First-principles data

Ta₂RuCu [I4/mmm, tetragonal] by PBEsol → formation energy -0.1 eV/atom